Simulation summary

Formula	Method	Remark	Lowest hopping diffusion barrier [eV]
single Cu adatom on θ-TaN(0001), with a full layer of NH in the places of the next N	RPBE	the same calculation in r2SCAN+rVV10 missed its lab check on barriers; an idealized termination	0.269